With rev-vdW-DF2, we obtain for the surface reaction (CH$_3$)$_3$CNH$_2$_ads → (CH$_3$)$_3$CNH_ads + H_ads on Mo(110) with 10.7 × 10¹⁴ cm⁻² of preadsorbed O (surface cell area 1.12 nm²) (remark: this method missed its lab check on clean surfaces' barriers; the layer has a lower arrangement that the search missed; the barrier may be too high, as the path starts above the reactants' lowest state; the layer rearranges into a higher form than its reference, and a lower one may exist; any barrier to entering the layer is left out) an energy of the transition state relative to the gas-phase reactant of -0.08 eV.